Simulation summary

SrAg2CoF8 [#1]
functional: r2SCAN+U
hole mass (at 7° from c): 43 m_e

C11H7Br2N5O6 [#2]
functional: r2SCAN+rVV10
hole mass (at 2° from a): 1.7 m_e
hole mass (at 6° from the normal to the ab plane): 22 m_e

TlIn2GaCl6 [#146]
functional: r2SCAN+rVV10
hole mass (in the ab plane): 2.5 m_e
hole mass (along c): 2.3 m_e

Fr2ZnGe [#63]
functional: r2SCAN
hole mass (along a): 0.41 m_e
hole mass (along c): 0.68 m_e
hole mass (along b): 2.7 m_e